Simulation summary

GaAs (gallium monoarsenide) [F-43m, cubic], ordered B-for-Ga substitution (1 per 8 Ga sites), neutral Ga$_{7}$BAs$_{8}$ supercell, space group F-43m, uniaxial tension along [111], all other stress components relaxed
functional: r²SCAN
remark: the structure may change to another form before the highest stress
longest B-As distance (among the unstrained crystal's neighbours, at the highest stress): 3.64 Å